Calculations on a Zn atom (bonded to 5 O; 3.15 Å from the defect) at an O vacancy (charge +2; the missing O was bonded to 3 In and 1 Zn; nearest metals In at 2.1 Å, In at 2.4 Å, Zn at 2.5 Å, In at 2.8 Å and Zn at 3.1 Å) in amorphous 2:1:1 indium-gallium-zinc oxide with HSE06 on r²SCAN geometries (remark: such values missed their lab check; a learned potential made the glass; includes a lasting rearrangement of the glass; the sign means little, as η is near 1) yield a ⁶⁷Zn NMR quadrupolar coupling parameter C_Q of -23.8 MHz.
With DFT-r2SCAN, we obtain for a Zn atom (bonded to 5 O; 3.06 Å from the defect) at interstitial H (charge -1; as H on metal; nearest metals In at 1.9 Å, In at 2.1 Å, Ga at 2.2 Å, Zn at 3.0 Å and Zn at 3.1 Å) in amorphous In-Ga-Zn oxide (In:Ga:Zn = 5:1:3) (remark: such values missed their lab check; a learned potential made the glass; usually not the lowest form at this charge) a ⁶⁷Zn NMR quadrupolar coupling parameter C_Q of 12.5 MHz and an EFG asymmetry parameter η of 0.42.
With transition-state theory on r²SCAN+rVV10, we obtain for the reaction MoO2Cl2 → MoO2Cl* + Cl* at a full inhibitor layer of pyridine (bound by pyridine → pyridine*; 2.5 per nm²) on bare (0001) face of ruthenium (1.57 nm² cell, gas at 10 Pa) (remark: not checked against measurements; a lower path may exist; from a constrained structure, not a true saddle; the inhibitors move aside, over an unknown barrier; the top may be a constrained point on the way into the layer; with estimated vibrations) a log10 of the net turnover frequency in s⁻¹ at 250 °C, neglecting competing reactions of -3.5, a log10 of the net turnover frequency in s⁻¹ at 400 °C, neglecting competing reactions of 0.2 and a log10 of the net turnover frequency in s⁻¹ at 550 °C, neglecting competing reactions of 2.5.
With DFT-HSE06, we obtain for Ag in an interstitial position in alpha-quartz silica (P3₂21) (charge 0, spin 1/2, about C2 symmetry, nucleus: O with 2 Si at 1.61 Å, 3.38 Å from the atom with the most spin, mean of 2 alike) (remark: this charge is never the stable one) a ¹⁷O principal hyperfine coupling constant (smallest in magnitude) of -8.09 MHz, a ¹⁷O HFC principal value Aii (second largest in magnitude) of -8.15 MHz, a largest-magnitude principal value of the ¹⁷O hyperfine tensor of -10.7 MHz and a core-polarization contribution to the ¹⁷O isotropic hyperfine coupling constant of 0.36 MHz.
With HSE06 ΔSCF on r²SCAN+rVV10 geometries, we obtain for an O atom (bonded to C and Si, and to Hf of the surface; one of 2 alike) of intact adsorbed Si(OEt)4 on hydroxylated monoclinic HfO2(-111), with 2.3 terminal OH and 2.3 bridging OH per nm² (coverage 0.76 per nm²) (remark: not checked against measurements) an O 1s core-level shift (CLS) referenced to O bonded to C and Si in gas-phase tetraethoxysilane of -0.81 eV.
With DFT-r2SCAN, we obtain for an O atom (neighbours Ga at 1.87 Å (which has 3 O), Zn at 2.01 Å (4 O), Zn at 2.01 Å (4 O), In at 2.14 Å (6 O); 2.82 Å from the defect) at an O vacancy (charge +1; the missing O was bonded to 2 Ga and 1 Zn; nearest metals Ga at 1.5 Å, Ga at 1.8 Å, Zn at 2.0 Å, In at 3.2 Å and Zn at 3.2 Å) in amorphous In-Ga-Zn oxide (In:Ga:Zn = 1:1:2) (remark: not checked against measurements; a learned potential made the glass; the structure isn't a minimum in HSE06; this form is never the stable one in HSE06) a ¹⁷O isotropic hyperfine coupling constant of -34.6 MHz, a smallest-magnitude ¹⁷O A-tensor principal component of -21.6 MHz, an intermediate-magnitude principal component of the oxygen-17 hyperfine interaction of -21.8 MHz and a largest-magnitude principal value of the ¹⁷O hyperfine tensor of -60.3 MHz.
Calculations on a regular Si-Si bond with added H near the interface of SiO2 on Si(001) (model 2) (1.9 Å into the Si from interface 1) with DFT-r2SCAN (remark: one site in one model; the passivant doesn't stay bonded at the defect; the defect moves or rebonds away from this site; includes a wider rearrangement of the stack; not checked against measurements) yield a hydrogen binding energy (positive when bound, relative to the free atom) for a charge-conserving reaction at q = 0 of 1.59 eV.
With ωB97X-D3(BJ), we obtain for the gas-phase oxygen transfer Ir(acac)(CO)2 + N2O → IrO(acac)(CO)2 + N2 (acac: acetylacetonate) an entropy of reaction at 298 K and 1 bar of 12.6 J/(mol K) and a ΔZPVE from reactants to products of -10.0 kJ mol⁻¹.
Calculations on the solution-phase equilibrium C₂H₃O₂⁻ + [Hg(H₂O)₆]²⁺ ⇌ [Hg(C₂H₃O₂)(H₂O)₃]⁺ + 3 H₂O (solvent: water) (ligand, in any protonation state: acetate) with ωB97M-V/C-PCM//B3LYP-D4 with no outer waters (remark: the same calculation in ωB97M-V/SMD missed its lab check) yield a log10 of the association constant at 25 °C of 13.3.
Calculations on Mg on the Si site in tantalum disilicide (P6₂22) with PBEsol on r²SCAN geometries (remark: not checked against measurements) yield a Mg impurity formation energy, referenced to bulk Mg and bulk Si of 1.50 eV.
With DFT-r2SCAN, we obtain for Pd on the Al site in corundum (alumina) (in its lowest form at each charge) (remark: the supercell may bias an open shell's anisotropy; not checked against measurements) a strain derivative of the formation energy in charge state 0 under tensile biaxial strain in the (001) plane of -199 meV/%, a rate of change of the formation energy with uniaxial-stress tensile strain along [100], q = 0, lowest value over orientations of -99 meV/% and a strain sensitivity of the defect formation energy under [100] uniaxial tensile stress, signed maximum over orientations (q = 0) of -44 meV/%.
With DFT-PBEsol, we obtain for Mo cluster with 4 atoms on Al(111) (lowest form found, unreacted with the surface) (remark: the same calculation in r2SCAN+rVV10 missed its lab check; rests on an intact structure that is metastable against reacting with the surface) a per-atom dissociation energy of the supported cluster into isolated adatoms of 1.51 eV, a detachment energy of one atom to an isolated adatom of 1.82 eV, a per-atom energy with the bulk metal as zero of 1.96 eV, a mean adsorption energy per atom relative to free atoms (positive = exothermic) of 5.16 eV and an energy to split into supported clusters of 2 and 2 atoms of 1.88 eV.